compound; case; theory; result
the intermediate in the aqueous oxidation of the Si-Si bond of SiH2(OH)-SiH2SiH3 (a cluster model of silicon) by peracetic acid; "3 further explicit waters, etchant at 1 mol/L, multistep oxidation; at this point: adduct"; ωB97M-V/SMD//B3LYP-D4; "Si-Si Wiberg bond order (bond to the leaving group) 0.94; intrinsic atomic orbital charge on the central Si 0.89 e; intrinsic atomic orbital charge on the leaving Si 0.15 e"
first transition state in the aqueous cleavage of the Si-Si bond of SiH3-SiH3 (a cluster model of silicon) by F⁻ with NH4⁺; "3 further explicit waters, etchant at 1 mol/L, its parts already together, associative path; at this point: Si-F forms"; ωB97M-V/SMD//B3LYP-D4; "Si-Si Wiberg bond order (bond to the leaving group) 1; intrinsic atomic orbital charge on the central Si 0.47 e; intrinsic atomic orbital charge on the leaving Si 0.37 e; Si-F Wiberg bond order (forming bond) 0.14"
first intermediate in the aqueous oxidation of the Si-Si bond of Si(SiH3)3-SiH3 (a cluster model of silicon) by HO2⁻; "3 further explicit waters, etchant at 1 mol/L, multistep oxidation; at this point: with the bond whole"; ωB97M-V/SMD//B3LYP-D4; "Si-Si Wiberg bond order (bond to the leaving group) 0.93; intrinsic atomic orbital charge on the central Si -0.20 e; intrinsic atomic orbital charge on the leaving Si 0.55 e"
intermediate in the aqueous oxidation of the Si-Si bond of SiH-Si across the dimer of a nine-atom cage cut from Si(100) and capped with H (a cluster model of silicon) by H2O2; "3 further explicit waters, etchant at 1 mol/L, multistep oxidation; at this point: with the bond whole"; ωB97M-V/SMD//B3LYP-D4; "Si-Si Wiberg bond order (bond to the leaving group) 0.94; intrinsic atomic orbital charge on the central Si 0.03 e; intrinsic atomic orbital charge on the leaving Si 0.29 e"
intermediate in the aqueous cleavage of the Si-Si bond of Si(SiH3)2(OH)-SiH3 (a cluster model of silicon) by HF; "3 further explicit waters, etchant at 1 mol/L, associative path; at this point: adduct"; ωB97M-V/SMD//B3LYP-D4; "Si-Si Wiberg bond order (bond to the leaving group) 0.95; intrinsic atomic orbital charge on the central Si 0.60 e; intrinsic atomic orbital charge on the leaving Si 0.36 e; Si-F Wiberg bond order (new bond) 0.36"
first transition state in the aqueous cleavage of the Si-Si bond of Si(OH)-Si at a corner of a ten-atom cage cut from silicon and capped with H, as on a (111) face (a cluster model of silicon) by F⁻; "3 further explicit waters, etchant at 1 mol/L, associative path; at this point: Si-F forms"; ωB97M-V/SMD//B3LYP-D4; "Si-Si Wiberg bond order (bond to the leaving group) 0.93; intrinsic atomic orbital charge on the central Si 0.70 e; intrinsic atomic orbital charge on the leaving Si 0.18 e; Si-F Wiberg bond order (forming bond) 0.19"
first intermediate in the aqueous oxidation of the Si-Si bond of SiH2(OH)-Si(SiH3)2GeH3 (a cluster model of SiGe) by H2O2; "3 further explicit waters, etchant at 1 mol/L, multistep oxidation; at this point: adduct"; ωB97M-V/SMD//B3LYP-D4; "Si-Si Wiberg bond order (bond to the leaving group) 0.87; intrinsic atomic orbital charge on the central Si 0.94 e; intrinsic atomic orbital charge on the leaving Si -0.19 e"
first intermediate in the aqueous cleavage of the Si-Si bond of Si(OSiH3)(SiH3)(OH)-SiH3 (a cluster model of silicon with oxygen) by water; "3 further explicit waters, in pure water, associative path; at this point: adduct"; ωB97M-V/SMD//B3LYP-D4; "Si-Si Wiberg bond order (bond to the leaving group) 0.90; intrinsic atomic orbital charge on the central Si 1.11 e; intrinsic atomic orbital charge on the leaving Si 0.29 e"
second transition state in the aqueous cleavage of the Si-Si bond of Si(SiH3)2(OH)-SiH3 (a cluster model of silicon) by F⁻ with NH4⁺; "3 further explicit waters, etchant at 1 mol/L, its parts already together, associative path; at this point: Si-Si breaks"; ωB97M-V/SMD//B3LYP-D4; "Si-Si Wiberg bond order (bond to the leaving group) 0.15; intrinsic atomic orbital charge on the central Si 1.07 e; intrinsic atomic orbital charge on the leaving Si -0.24 e"
second transition state in the aqueous oxidation of the Si-Si bond of Si(SiH3)(CH3)(OH)-SiH3 (a cluster model of silicon with carbon) by HO2⁻; "3 further explicit waters, etchant at 1 mol/L, multistep oxidation; at this point: Si-O forms, Si-Si breaks, O-O breaks and H transfer"; ωB97M-V/SMD//B3LYP-D4; "Si-Si Wiberg bond order (bond to the leaving group) 0.67; intrinsic atomic orbital charge on the central Si 1.13 e; intrinsic atomic orbital charge on the leaving Si 0.22 e"
the first intermediate in the aqueous cleavage of the Si-Si bond of Si(OH)3-SiH3 (a cluster model of silicon) by F⁻; "4 further explicit waters, etchant at 1 mol/L, associative path; at this point: adduct"; ωB97M-V/SMD//B3LYP-D4; "Si-Si Wiberg bond order (bond to the leaving group) 0.86; intrinsic atomic orbital charge on the central Si 1.58 e; intrinsic atomic orbital charge on the leaving Si 0.24 e; Si-F Wiberg bond order (new bond) 0.44"
first transition state in the aqueous oxidation of the Si-Si bond of SiH2(OH)-SiH2SiH3 (a cluster model of silicon) by H2O2; "3 further explicit waters, etchant at 1 mol/L, multistep oxidation; at this point: Si-O forms and H transfer"; ωB97M-V/SMD//B3LYP-D4; "Si-Si Wiberg bond order (bond to the leaving group) 0.91; intrinsic atomic orbital charge on the central Si 0.90 e; intrinsic atomic orbital charge on the leaving Si 0.14 e; Si-O Wiberg bond order (forming bond) 0.33"
first transition state in the aqueous oxidation of the Si-Si bond of SiH(SiH3)2-SiH3 (a cluster model of silicon) by H2O2 with NH3; "3 further explicit waters, etchant at 1 mol/L, its parts already together, multistep oxidation; at this point: Si-O forms"; ωB97M-V/SMD//B3LYP-D4; "Si-Si Wiberg bond order (bond to the leaving group) 0.97; intrinsic atomic orbital charge on the central Si -0.01 e; intrinsic atomic orbital charge on the leaving Si 0.46 e"
the first transition state in the aqueous oxidation of the Si-Si bond of SiH2(OH)-SiF3 (a cluster model of silicon) by H2O2; "3 further explicit waters, etchant at 1 mol/L, multistep oxidation; at this point: Si-O forms and H transfer"; ωB97M-V/SMD//B3LYP-D4; "Si-Si Wiberg bond order (bond to the leaving group) 0.88; intrinsic atomic orbital charge on the central Si 0.74 e; intrinsic atomic orbital charge on the leaving Si 1.63 e"
third intermediate in the aqueous oxidation of the Si-Si bond of Si(SiH3)2F-SiH3 (a cluster model of silicon) by HO2⁻; "3 further explicit waters, etchant at 1 mol/L, multistep oxidation; at this point: adduct"; ωB97M-V/SMD//B3LYP-D4; "Si-Si Wiberg bond order (bond to the leaving group) 0.93; intrinsic atomic orbital charge on the central Si 0.60 e; intrinsic atomic orbital charge on the leaving Si 0.35 e; Si-O Wiberg bond order (new bond) 0.44"
intermediate in the aqueous oxidation of the Si-Si bond of Si(SiH3)(OH)2-SiH3 (a cluster model of silicon) by HO2⁻; "3 further explicit waters, etchant at 1 mol/L, multistep oxidation; at this point: adduct"; ωB97M-V/SMD//B3LYP-D4; "Si-Si Wiberg bond order (bond to the leaving group) 0.88; intrinsic atomic orbital charge on the central Si 1.13 e; intrinsic atomic orbital charge on the leaving Si 0.27 e"
intermediate in the aqueous cleavage of the Si-Si bond of Si(SiH3)2(OH)-SiH3 (a cluster model of silicon) by HF with HCl; "3 further explicit waters, etchant at 1 mol/L, its parts already together, associative path; at this point: adduct"; ωB97M-V/SMD//B3LYP-D4; "Si-Si Wiberg bond order (bond to the leaving group) 0.83; intrinsic atomic orbital charge on the central Si 0.71 e; intrinsic atomic orbital charge on the leaving Si 0.18 e; Si-F Wiberg bond order (new bond) 0.33"
the first transition state in the aqueous oxidation of the Si-Si bond of SiH2(OH)-SiH2BH3⁻ (a cluster model of boron-doped silicon) by H2O2; "3 further explicit waters, etchant at 1 mol/L, multistep oxidation; at this point: Si-O forms and 3 H transfers"; ωB97M-V/SMD//B3LYP-D4; "Si-Si Wiberg bond order (bond to the leaving group) 0.95; intrinsic atomic orbital charge on the central Si 0.82 e; intrinsic atomic orbital charge on the leaving Si 0.28 e; Si-O Wiberg bond order (forming bond) 0.36"
first intermediate in the aqueous cleavage of the Si-Si bond of SiH2(SiH3)-SiH3 (a cluster model of silicon) by F⁻; "1 further explicit water, etchant at 1 mol/L, associative path; at this point: adduct"; ωB97M-V/SMD//B3LYP-D4; "Si-Si Wiberg bond order (bond to the leaving group) 0.98; intrinsic atomic orbital charge on the central Si 0.41 e; intrinsic atomic orbital charge on the leaving Si 0.35 e; Si-F Wiberg bond order (new bond) 0.26"
first intermediate in the aqueous cleavage of the Si-Si bond of Si(SiH3)2F-SiH3 (a cluster model of silicon) by OH⁻; "3 further explicit waters, etchant at 1 mol/L, associative path; at this point: adduct"; ωB97M-V/SMD//B3LYP-D4; "Si-Si Wiberg bond order (bond to the leaving group) 0.95; intrinsic atomic orbital charge on the central Si 0.60 e; intrinsic atomic orbital charge on the leaving Si 0.35 e; Si-O Wiberg bond order (new bond) 0.47"
intermediate in the aqueous cleavage of the Si-Si bond of Si(SiH3)F2-SiH3 (a cluster model of silicon) by water (helped by H3PO4); "3 further explicit waters, etchant at 1 mol/L, associative path; at this point: adduct"; ωB97M-V/SMD//B3LYP-D4; "Si-Si Wiberg bond order (bond to the leaving group) 0.92; intrinsic atomic orbital charge on the central Si 1.15 e; intrinsic atomic orbital charge on the leaving Si 0.32 e; Si-O Wiberg bond order (new bond) 0.66"
first intermediate in the aqueous cleavage of the Si-Si bond of SiH2(OH)-Si(SiH3)2GeH3 (a cluster model of SiGe) by HF2⁻; "3 further explicit waters, etchant at 1 mol/L, associative path; at this point: adduct"; ωB97M-V/SMD//B3LYP-D4; "Si-Si Wiberg bond order (bond to the leaving group) 0.93; intrinsic atomic orbital charge on the central Si 0.88 e; intrinsic atomic orbital charge on the leaving Si -0.19 e"
first transition state in the aqueous cleavage of the Si-Si bond of Si(OH)2-Si on an edge of a ten-atom cage cut from silicon and capped with H, as on a (100) face (a cluster model of silicon) by HF; "3 further explicit waters, etchant at 1 mol/L, associative path; at this point: Si-F forms and 2 H transfers"; ωB97M-V/SMD//B3LYP-D4; "Si-Si Wiberg bond order (bond to the leaving group) 0.86; intrinsic atomic orbital charge on the central Si 1.23 e; intrinsic atomic orbital charge on the leaving Si -0.06 e; Si-F Wiberg bond order (forming bond) 0.29"
intermediate in the aqueous cleavage of the Si-Si bond of SiH-Si under the dimer of a nine-atom cage cut from Si(100) and capped with H (a cluster model of silicon) by HF2⁻; "3 further explicit waters, etchant at 1 mol/L, direct path with no adduct; at this point: with the bond broken and a new group on the center"; ωB97M-V/SMD//B3LYP-D4; "Si-Si Wiberg bond order (bond to the leaving group) 0.05; intrinsic atomic orbital charge on the central Si 0.72 e; intrinsic atomic orbital charge on the leaving Si -0.26 e; Si-F Wiberg bond order (new bond) 0.55"